AgFeMo₂O₈ (C2/c) | r2SCAN+U shifted to the HSE06 gap | refractive index in the long-wavelength limit: 2.08 | electronic part of the relative permittivity (εel): 4.32 | 589 nm refractive index: 2.16 | long-wavelength refractive-index anisotropy: 0.061 | birefringence value (Δn) at λ = 589 nm: 0.080 | Abbe number: 15
K₃PaSn₂Te₆ (C2/m) | r2SCAN+rVV10 shifted to the HSE06 gap | refractive index in the long-wavelength limit: 2.88 | electronic part of the relative permittivity (εel): 8.29 | 589 nm refractive index: 3.68 | long-wavelength refractive-index anisotropy: 0.503 | birefringence value (Δn) at λ = 589 nm: 1.281 | direct optical absorption onset E_onset at 1 μm⁻¹: 1.91 eV